First-principles data

MoSSe bilayer (SeMoS/SMoSe from the bottom) at the half-way registry between AbA BcB and AbA CaC (in-plane lattice strained +2% along both axes, site letters run upward, cations lowercase and anions uppercase) was studied in DFT (LDA) (remark: not checked against measurements), where its ΔE relative to AbA BcB stacking equals 22.56 meV per unit cell and its van der Waals gap (distance between facing atomic planes) equals 2.951 Å.